Simulation summary

Compound & Case & Theory & Remark & Result \\
\hline
P-4m2 phase of GaAlAs$_{2}$ with cadmium substituted for 6.25% of its gallium atoms (6.8×10²⁰ dopants per cm³) & neutral dopants arranged periodically in an ordered alloy, fixed undoped r2SCAN cell, without spin-orbit interaction & TASK on r²SCAN geometries & not checked against measurements & Γ-valley energy relative to the conduction band minimum in the undoped host 0.160 eV; doping-induced shift of the Γ valley relative to the conduction band edge 0.044 eV; undoped-host energy of the Γ–M conduction valley 0.94 of the way from Γ toward M, measured from the CBM 0.352 eV; change in the conduction valley energy at 0.94 of the Γ→M path relative to the band edge due to doping 0.006 eV \\
0.781 at.% O-substituted Ge (Fd-3m, impurity density 3.4×10²⁰ cm⁻³) & periodic array of neutral dopants, at the undoped r2SCAN lattice, site symmetry mm2, no spin-orbit coupling, conduction band edge taken at L & LAK on r²SCAN geometries & not checked against measurements; another form is close in energy, and other methods may prefer it; its carriers are neither clearly free nor bound & Γ-valley energy relative to the conduction band minimum in the undoped host 0.032 eV; doping-induced shift of the Γ valley relative to the conduction band edge -0.021 eV; energy above the CBM of the electron valley 0.81 of the way from the zone center to X, without doping 0.300 eV; change with doping in the height above the conduction band edge of the valley lying 0.81 of the way from Γ to X 0.029 eV \\
P-4m2 phase of GaAlAs$_{2}$ with beryllium substituted for 3.12% of its aluminum atoms (3.4×10²⁰ dopants per cm³) & neutral dopants arranged periodically in an ordered alloy, fixed undoped r2SCAN cell, without spin-orbit interaction & r²SCAN & not checked against measurements & Γ-valley energy relative to the conduction band minimum in the undoped host 0.074 eV; doping-induced shift of the Γ valley relative to the conduction band edge 0.003 eV; undoped-host energy of the Γ–M conduction valley 0.94 of the way from Γ toward M, measured from the CBM 0.304 eV; change in the conduction valley energy at 0.94 of the Γ→M path relative to the band edge due to doping 0.006 eV \\
1.56 at.% Mg-substituted Ge (Fd-3m, impurity density 6.8×10²⁰ cm⁻³) & periodic arrangement of neutral dopant atoms, undoped bulk r2SCAN cell dimensions, without spin-orbit coupling, E$_{CBM}$ evaluated at L & LAK on r²SCAN geometries & not checked against measurements & Γ-valley energy relative to the conduction band minimum in the undoped host 0.032 eV; doping-induced shift of the Γ valley relative to the conduction band edge -0.003 eV; energy above the CBM of the electron valley 0.81 of the way from the zone center to X, without doping 0.301 eV; change with doping in the height above the conduction band edge of the valley lying 0.81 of the way from Γ to X -0.006 eV \\
P-4m2 phase of GaAlAs$_{2}$ with zinc substituted for 3.12% of its aluminum atoms (3.4×10²⁰ dopants per cm³) & neutral dopants arranged periodically in an ordered alloy, fixed undoped r2SCAN cell, without spin-orbit interaction & r²SCAN & not checked against measurements & Γ-valley energy relative to the conduction band minimum in the undoped host 0.074 eV; doping-induced shift of the Γ valley relative to the conduction band edge -0.003 eV; undoped-host energy of the Γ–M conduction valley 0.94 of the way from Γ toward M, measured from the CBM 0.304 eV; change in the conduction valley energy at 0.94 of the Γ→M path relative to the band edge due to doping 0.009 eV \\